[MACE-MPA-0 (machine-learned potential)] Hf3VC2N2 (P4mm): C44 = 126.3 GPa, Poisson's ratio (Hill) = 0.258, longitudinal wave speed c_L in a polycrystal = 6.286 km/s, transverse sound velocity v_t of the polycrystalline aggregate = 3.591 km/s, θ_D from elastic constants = 526.4 K
[PET-OMAD-S+D3(BJ) (machine-learned potential)] CaZnSi2N4 (I-4): C44 = 113.0 GPa, Poisson's ratio (Hill) = 0.313, longitudinal wave speed c_L in a polycrystal = 7.821 km/s, transverse sound velocity v_t of the polycrystalline aggregate = 4.079 km/s, θ_D from elastic constants = 612.6 K
[optPBE-vdW] Cs6OTe2 (P-3m1): C44 = 5.98 GPa, Poisson's ratio (Hill) = 0.274, longitudinal wave speed c_L in a polycrystal = 2.315 km/s, transverse sound velocity v_t of the polycrystalline aggregate = 1.292 km/s, θ_D from elastic constants = 121.7 K
[PET-OMat-S (machine-learned potential)] MgNi2In (P4/mmm, #123): C44 = 75.60 GPa, Poisson's ratio (Hill) = 0.345, longitudinal wave speed c_L in a polycrystal = 4.656 km/s, transverse sound velocity v_t of the polycrystalline aggregate = 2.263 km/s, θ_D from elastic constants = 308.8 K
[PET-MAD-S 1.6 (machine-learned potential)] In2Al2PBi3 (P3m1, #156): C44 = 17.88 GPa, Poisson's ratio (Hill) = 0.295, longitudinal wave speed c_L in a polycrystal = 3.471 km/s, transverse sound velocity v_t of the polycrystalline aggregate = 1.872 km/s, θ_D from elastic constants = 196.0 K
[PET-OMat-S (machine-learned potential)] W3Cr5 (P4/mmm, #123): C44 = 98.29 GPa, Poisson's ratio (Hill) = 0.302, longitudinal wave speed c_L in a polycrystal = 5.684 km/s, transverse sound velocity v_t of the polycrystalline aggregate = 3.029 km/s, θ_D from elastic constants = 424.7 K
[DFT (r2SCAN)] α-AlF3 (R-3c): C44 = 89.23 GPa, largest normal-mode wavenumber at the simulation cell's Brillouin-zone center = 711.5 1/cm, Poisson's ratio (Hill) = 0.002, longitudinal wave speed c_L in a polycrystal = 6.584 km/s, transverse sound velocity v_t of the polycrystalline aggregate = 4.652 km/s, θ_D from elastic constants = 681.6 K
[PET-OMat-S (machine-learned potential)] Hf4RuAl (I422, #97): C44 = 23.45 GPa, Poisson's ratio (Hill) = 0.449, longitudinal wave speed c_L in a polycrystal = 3.546 km/s, transverse sound velocity v_t of the polycrystalline aggregate = 1.079 km/s, θ_D from elastic constants = 135.5 K
[DFT-PBEsol] ordered In0.4Ga0.6P0.4Sb0.6 (R3m, #160): C44 = 25.83 GPa, Poisson's ratio (Hill) = 0.280, Vickers hardness predicted by an empirical model = 4.274 GPa, longitudinal wave speed c_L in a polycrystal = 4.197 km/s, transverse sound velocity v_t of the polycrystalline aggregate = 2.318 km/s, θ_D from elastic constants = 255.4 K
[SevenNet-0 (machine-learned potential)] TiTa2Al4 (I4/mmm, #139): C44 = 6.49 GPa, Poisson's ratio (Hill) = 0.428, longitudinal wave speed c_L in a polycrystal = 4.549 km/s, transverse sound velocity v_t of the polycrystalline aggregate = 1.618 km/s, θ_D from elastic constants = 210.4 K
[PET-MAD-S 1.6 (machine-learned potential)] Pb3MgSe4 (R-3m): C44 = 35.47 GPa, Poisson's ratio (Hill) = 0.296, longitudinal wave speed c_L in a polycrystal = 3.379 km/s, transverse sound velocity v_t of the polycrystalline aggregate = 1.818 km/s, θ_D from elastic constants = 200.9 K
[PET-MAD-S 1.6 (machine-learned potential)] ordered NaMg0.5Hg0.5F3 (R3, #146): C44 = 20.59 GPa, Poisson's ratio (Hill) = 0.351, longitudinal wave speed c_L in a polycrystal = 4.255 km/s, transverse sound velocity v_t of the polycrystalline aggregate = 2.039 km/s, θ_D from elastic constants = 288.4 K
[PET-OMat-S (machine-learned potential)] Ti2Ru3Ni (R-3m, #166): C44 = 59.74 GPa, Poisson's ratio (Hill) = 0.356, longitudinal wave speed c_L in a polycrystal = 5.809 km/s, transverse sound velocity v_t of the polycrystalline aggregate = 2.749 km/s, θ_D from elastic constants = 376.4 K
[SevenNet-l3i5 (machine-learned potential)] V4GaSi (P4/mmm, #123): C44 = 51.40 GPa, Poisson's ratio (Hill) = 0.354, longitudinal wave speed c_L in a polycrystal = 5.531 km/s, transverse sound velocity v_t of the polycrystalline aggregate = 2.626 km/s, θ_D from elastic constants = 368.7 K
[PET-MAD-S 1.6+D3(BJ) (machine-learned potential)] AlPSiS (P3m1, #156): C44 = 9.08 GPa, Poisson's ratio (Hill) = 0.244
[DFT-PBEsol] SrRhSn (P4/nmm, #129): C44 = 23.41 GPa, isotropically averaged Drude plasma energy = 3.411 eV, intraband plasma energy for polarisation parallel to the basal plane = 3.463 eV, c-axis unscreened plasma energy = 3.304 eV, (ρλ)_avg over directions = 18.61 10⁻¹⁶ Ω m², ρλ perpendicular to the c-axis = 17.39 10⁻¹⁶ Ω m²
[PET-OMat-S (machine-learned potential)] RbNaLiSb (R3m): C44 = 3.24 GPa, Poisson's ratio (Hill) = 0.246, longitudinal wave speed c_L in a polycrystal = 2.867 km/s, transverse sound velocity v_t of the polycrystalline aggregate = 1.663 km/s, θ_D from elastic constants = 166.0 K
[MACE-MPA-0 (machine-learned potential)] LaZnPO (R-3m, #166): C44 = 46.34 GPa, Poisson's ratio (Hill) = 0.297, longitudinal wave speed c_L in a polycrystal = 5.482 km/s, transverse sound velocity v_t of the polycrystalline aggregate = 2.943 km/s, θ_D from elastic constants = 369.1 K
[DFT (r2SCAN)] LaGdCo6B4 (P6/mmm, #191) (remark: doubtful): C44 = 126.8 GPa, largest normal-mode wavenumber at the simulation cell's Brillouin-zone center = 601.3 1/cm, alloy formation enthalpy from the P6/mmm parent compounds GdCo3B2 and LaCo3B2 = -1.876 meV per atom, Poisson's ratio (Hill) = 0.244, longitudinal wave speed c_L in a polycrystal = 6.559 km/s, transverse sound velocity v_t of the polycrystalline aggregate = 3.816 km/s
[PET-OMAD-S (machine-learned potential)] CaIr2SiSn (I4mm, #107): C44 = 54.71 GPa, Poisson's ratio (Hill) = 0.280, longitudinal wave speed c_L in a polycrystal = 4.377 km/s, transverse sound velocity v_t of the polycrystalline aggregate = 2.420 km/s, θ_D from elastic constants = 302.2 K
[PET-OMat-S (machine-learned potential)] MgY2SnN4 (I-42m, #121): C44 = 46.98 GPa, Poisson's ratio (Hill) = 0.340, longitudinal wave speed c_L in a polycrystal = 5.697 km/s, transverse sound velocity v_t of the polycrystalline aggregate = 2.805 km/s, θ_D from elastic constants = 368.4 K
[PET-OMat-S (machine-learned potential)] La2SbSe (P4/mmm): C44 = 16.72 GPa, Poisson's ratio (Hill) = 0.284, longitudinal wave speed c_L in a polycrystal = 4.005 km/s, transverse sound velocity v_t of the polycrystalline aggregate = 2.200 km/s, θ_D from elastic constants = 230.3 K
[PET-OMat-S (machine-learned potential)] Ta2SiP (P4mm, #99): C44 = 50.11 GPa, Poisson's ratio (Hill) = 0.306, longitudinal wave speed c_L in a polycrystal = 4.845 km/s, transverse sound velocity v_t of the polycrystalline aggregate = 2.562 km/s, θ_D from elastic constants = 340.3 K
[MACE-MPA-0 (machine-learned potential)] Hf2IrAl3 (R-3m, #166): C44 = 93.88 GPa, Poisson's ratio (Hill) = 0.269, longitudinal wave speed c_L in a polycrystal = 4.997 km/s, transverse sound velocity v_t of the polycrystalline aggregate = 2.810 km/s, θ_D from elastic constants = 362.5 K
[hybrid DFT (HSE06)] CaRh3SnGe (P-6m2, #187): C44 = 77.54 GPa, Poisson's ratio (Hill) = 0.293, longitudinal wave speed c_L in a polycrystal = 5.237 km/s, transverse sound velocity v_t of the polycrystalline aggregate = 2.836 km/s, θ_D from elastic constants = 356.9 K
[PET-OMAD-S (machine-learned potential)] Ca2AuAg (P4/mmm, #123): C44 = 26.57 GPa, Poisson's ratio (Hill) = 0.302, longitudinal wave speed c_L in a polycrystal = 3.368 km/s, transverse sound velocity v_t of the polycrystalline aggregate = 1.793 km/s, θ_D from elastic constants = 208.7 K
[PET-MAD-S 1.6+D3(BJ) (machine-learned potential)] In2Al2AsBi3 (P3m1, #156): C44 = 17.76 GPa, Poisson's ratio (Hill) = 0.296, longitudinal wave speed c_L in a polycrystal = 3.429 km/s, transverse sound velocity v_t of the polycrystalline aggregate = 1.846 km/s, θ_D from elastic constants = 192.9 K
[PET-MAD-S 1.6 (machine-learned potential)] Pb2CGe (P63mc, #186): C44 = 23.35 GPa, Poisson's ratio (Hill) = 0.312, longitudinal wave speed c_L in a polycrystal = 3.256 km/s, transverse sound velocity v_t of the polycrystalline aggregate = 1.704 km/s, θ_D from elastic constants = 193.4 K
[MACE-MPA-0 (machine-learned potential)] Nb2Ni3Co (R-3m, #166): C44 = 85.24 GPa, Poisson's ratio (Hill) = 0.325, longitudinal wave speed c_L in a polycrystal = 6.114 km/s, transverse sound velocity v_t of the polycrystalline aggregate = 3.111 km/s, θ_D from elastic constants = 441.8 K
[DFT-PBEsol] AgCuIn2 (I4/mmm): C44 = -6.83 GPa, isotropically averaged Drude plasma energy = 8.875 eV, intraband plasma energy for polarisation parallel to the basal plane = 8.975 eV, c-axis unscreened plasma energy = 8.671 eV, (ρλ)_avg over directions = 8.265 10⁻¹⁶ Ω m², ρλ perpendicular to the c-axis = 8.171 10⁻¹⁶ Ω m²
[PET-OMat-S (machine-learned potential)] ZrTiSi (I4/mmm, #139): C44 = 78.19 GPa, Poisson's ratio (Hill) = 0.278
[MACE-MPA-0 (machine-learned potential)] Na2CdSnTe4 (I-4, #82): C44 = 7.98 GPa, Poisson's ratio (Hill) = 0.363, longitudinal wave speed c_L in a polycrystal = 2.398 km/s, transverse sound velocity v_t of the polycrystalline aggregate = 1.112 km/s, θ_D from elastic constants = 109.6 K